First-principles data

Compound  Symmetry  Functional  Remark  Magnetic moment [μ_B/atom]
orthorhombic Nb₅Sn  Cmmm, no. 65  r²SCAN  -  0.0
orthorhombic La₄Ga₃Ge  Pmm2, no. 25  r²SCAN  the magnetic order is undecided  0.2
cubic Ca₃PI₃  I4₁32, no. 214  r²SCAN+rVV10  -  0.0
orthorhombic SrZrO₃  Pnma, no. 62  r²SCAN  -  0.0
HfSnO4  P2/c  r²SCAN  -  0.0
rhombohedral Cs₂HfTe₃O₁₂  R3̄m, no. 166  r²SCAN  -  0.0
Zr3GaN  Cmcm  r²SCAN  -  0.0
tetragonal RaCu₂O₂  I4₁/amd, no. 141  r²SCAN  -  0.0